Simulation summary

hydroxylated α-cristobalite SiO2(101) (single silanols, 4.9 OH/nm²), band of the O-C stretch of CH3 bonded to O (2 modes per cell) at the reacting site after the step O-H* + SiPh(OMe)3 → O-SiPh(OMe)2* + MeOH, slab model with a cell area of 1.6 nm² by rev-vdW-DF2 (remark: not checked against measurements; the product may have lower forms) → infrared intensity (per cell, field normal to the surface) 11 km/mol
H/Si(001)-(2×1) (fully covered apart from the reacting sites), band of the antisymmetric deformation of SiH3 bonded to Ge (2 modes per cell) at the reacting site after the step SiH3CH3(g) → SiH3* + CH3* (at the two atoms of one dimer (bare Si and bare Ge)), slab model with a cell area of 2.4 nm² by PBEsol (remark: not checked against measurements; the product may have lower forms; rough, from few k-points) → infrared intensity (per cell, summed over both in-plane directions) 130 km/mol
hydroxylated (0001) surface of α-Al2O3 at a bridging OH coverage of 15.3 nm⁻², band of the O-H stretch of hydrogen-bonded OH bonded to two Al (the lower in wavenumber of 2 such; one mode per cell) at the reacting site after the step O-H* + MoOCl4 → O-MoOCl3* + HCl, slab model with a cell area of 1.4 nm² by rev-vdW-DF2 (remark: not checked against measurements; the product may have lower forms) → infrared intensity (per cell, field normal to the surface) 75 km/mol
β-Si3N4(0001) with 6.0 NH2 and 6.0 NH per nm², band of the symmetric N-H stretch of NH2 bonded to Hf (the lower in wavenumber of 2 such; one mode per cell) at the reacting site before the step N-HfCl(NH2)2* + NH3 → N-Hf(NH2)3* + HCl (earlier: HfCl4 binds at N-H and loses Cl as HCl, then NH3 replaces the grafted group's Cl with NH2, releasing HCl (twice)), 1.5 nm² cell by PBEsol (remark: not checked against measurements; rough, from few k-points) → infrared intensity (per cell, summed over both in-plane directions) 1.3 km/mol
amorphous InGaZnO4 with a surface OH density of 6.9 nm⁻², band of the Ga-O stretch of OH bonded to Ga and In (one mode per cell) at the reacting site after the step O-MoO2Cl* + H2O → O-MoO2(OH)* + HCl (earlier: MoO2Cl2 binds at O-H and loses Cl as HCl), slab model with a cell area of 1.2 nm² by PBEsol (remark: not checked against measurements; one small patch, and a learned potential made the glass; the product may have lower forms) → infrared intensity (per cell, field normal to the surface) 4.7 km/mol
bare Ru(0001), band of the W-F stretch of F bonded to Ru and W (mixed with the skeletal bend at W bonded to five F and three Ru; the lower in wavenumber of 2 such; one mode per cell) at the reacting site after the step WF6 → WF5* + F*, 1.0 nm² cell by PBEsol (remark: not checked against measurements; the product may have lower forms) → infrared intensity (per cell, field normal to the surface) 0.0 km/mol
bare monoclinic HfO2(-111), band of the rock of CH3 bonded to N (mixed with the antisymmetric N-C stretch of CH3 bonded to N; the 3rd highest in wavenumber of 3 such; 5 modes per cell) at the reacting site after the step SiMe2(NMe2)2 → SiMe2(NMe2)* + NMe2*, 1.3 nm² cell by rev-vdW-DF2 (remark: not checked against measurements; the product may have lower forms) → infrared intensity (per cell, field normal to the surface) 2.3 km/mol
bare Mo(110), band of the skeletal bend at CH bonded to two C and three Mo (the 3rd highest in wavenumber of 5 such; one mode per cell) at the reacting site after the step Pt(MeCp)Me3 → Pt(MeCp)Me2* + Me*, 1.1 nm² cell by r²SCAN+rVV10 (remark: not checked against measurements; other bonds also changed, which the equation doesn't show; the product may have lower forms) → infrared intensity (per cell, field normal to the surface) 0.6 km/mol